r2SCAN run on 4H-silicon carbide (space group P63mc), antisite C on the Si sublattice, 4H polytype, charge 0, C3v symmetry, local vibrational mode: the 2nd highest of 3, 2-fold degenerate, in a phonon gap (remark: its lab check passed, but had no case like this) finished: harmonic isotope shift ν(¹³C) − ν(¹²C) for substitution of the defect C atom = -3.8 cm-1
r2SCAN run on gallium nitride, Ga vacancy next to the H interstitial, charge -1, C1 but nearly Cs symmetry, local vibrational mode: the 3rd highest of 4, a bend or wag of H across its bond to N finished: harmonic ¹⁴N → ¹⁵N isotope shift for an N atom 1.03 Å from the defect H atom = -3.4 cm-1
r2SCAN run on monoclinic hafnium oxide (space group P21/c), C-for-O substitution next to a Ti-for-Hf substitution, charge +2, at a 3-fold site of O, C1 symmetry, local vibrational mode: the only one (remark: its lab check passed, but had no case like this) finished: harmonic isotope shift ν(¹³C) − ν(¹²C) for substitution of the defect C atom = -24.2 cm-1
r2SCAN run on alpha-alumina (space group R-3c), Ca-for-Al substitution next to the H interstitial, charge 0, C1 symmetry, local vibrational mode: the highest of 2, mainly a stretch of O-H finished: deuterium isotopic shift Δν in the harmonic approximation (D substituted for the defect H) = -932.2 cm-1, harmonic frequency ratio r = ω(H)/ω(D) for deuterium substitution of the defect's hydrogen = 1.376, harmonic isotopic shift on replacing ¹⁶O with ¹⁸O at a site 0.98 Å from the defect's H = -10.4 cm-1
r2SCAN run on silicon, Sn at a substitutional site next to the H interstitial, charge +1, Cs symmetry, local vibrational mode: the highest of 2, mainly a stretch of Si-H (remark: rough, as the stretch pulls hard on its neighbours) finished: deuterium isotopic shift Δν in the harmonic approximation (D substituted for the defect H) = -619.8 cm-1, harmonic frequency ratio r = ω(H)/ω(D) for deuterium substitution of the defect's hydrogen = 1.403
r2SCAN run on bixbyite indium oxide (space group Ia-3), C-for-O substitution next to a W-for-In substitution, charge +1, C1 symmetry, local vibrational mode: the highest of 2, mainly a stretch of W-C (remark: its lab check passed, but had no case like this) finished: harmonic isotope shift ν(¹³C) − ν(¹²C) for substitution of the defect C atom = -36.1 cm-1
r2SCAN run on IGZO (space group P2/m), Si-for-Ga substitution next to a native O interstitial, Ga and Zn ordered in rows, charge +1, C1 but nearly Cs symmetry, local vibrational mode: the highest of 4, mainly a stretch of O-O (remark: its lab check passed, but had no case like this) finished: isotopic shift in harmonic frequency when the defect's ¹⁶O is replaced by ¹⁸O = -26.6 cm-1, harmonic ¹⁶O → ¹⁸O isotope shift for an O atom 1.44 Å from the defect O atom = -28.8 cm-1
r2SCAN run on β-silicon nitride, Ge-for-Si substitution next to the H interstitial, charge -1, Cs symmetry, local vibrational mode: the 2nd highest of 2, a bend or wag of H across its bond to N (remark: may lie within the host's longitudinal optical band) finished: harmonic ¹⁴N → ¹⁵N isotope shift for an N atom 1.01 Å from the defect H atom = -15.0 cm-1
r2SCAN run on ordered Hf0.5Zr0.5O2 (space group Pc), N-for-O substitution, polar orthorhombic phase, Hf and Zr in alternate (001) planes, charge +3, at a 3-fold site of O, C1 symmetry, local vibrational mode: the highest of 2, mainly a stretch of O-N (remark: its lab check passed, but had no case like this; the structure may be metastable in r2SCAN) finished: harmonic ¹⁴N → ¹⁵N isotope shift for the defect N atom = -19.2 cm-1, harmonic isotopic shift on replacing ¹⁶O with ¹⁸O at a site 1.44 Å from the defect's N = -13.9 cm-1
r2SCAN run on baddeleyite (zirconia), C interstitial, charge +2, C1 symmetry, local vibrational mode: the highest of 3 (remark: its lab check passed, but had no case like this) finished: harmonic isotope shift ν(¹³C) − ν(¹²C) for substitution of the defect C atom = -31.2 cm-1, harmonic isotopic shift on replacing ¹⁶O with ¹⁸O at a site 1.31 Å from the defect's C = -18.3 cm-1
r2SCAN run on rutile TiO2 (space group P42/mnm), interstitial H next to interstitial H, charge +2, C1 symmetry, local vibrational mode: the 3rd highest of 4, a bend or wag of H across its bond to O (remark: the perfect host has unstable modes in r2SCAN) finished: harmonic isotopic shift on replacing ¹⁶O with ¹⁸O at a site 0.98 Å from the defect's H = -1.7 cm-1
r2SCAN run on quartz (silica) (space group P3221), C-for-Si substitution next to a Sn-for-Si substitution, charge +1, C1 symmetry, local vibrational mode: the 2nd highest of 2 (remark: its lab check passed, but had no case like this) finished: harmonic isotope shift ν(¹³C) − ν(¹²C) for substitution of the defect C atom = -37.1 cm-1
r2SCAN run on gallium phosphide, Ga vacancy next to the H interstitial, charge 0, C3v symmetry, local vibrational mode: the 2nd highest of 2, a bend or wag of H across its bond to P, 2-fold degenerate (remark: a nearby empty level may soften the modes too much; less sure, as it changed much in a smaller cell) finished: deuterium isotopic shift Δν in the harmonic approximation (D substituted for the defect H) = -159.0 cm-1, harmonic frequency ratio r = ω(H)/ω(D) for deuterium substitution of the defect's hydrogen = 1.341
r2SCAN run on β-gallium oxide (space group C2/m), C-for-O substitution next to the H interstitial, charge +3, at a 3-fold site of O, C1 but nearly Cs symmetry, local vibrational mode: the 4th highest of 5 (remark: its lab check passed, but had no case like this) finished: harmonic isotope shift ν(¹³C) − ν(¹²C) for substitution of the defect C atom = -23.8 cm-1
r2SCAN run on zinc oxide, C-for-O substitution, charge -1, Cs symmetry, local vibrational mode: the 2nd highest of 3, mainly a stretch of Zn-C (remark: its lab check passed, but had no case like this; may lie within the host's longitudinal optical band) finished: harmonic isotope shift ν(¹³C) − ν(¹²C) for substitution of the defect C atom = -18.6 cm-1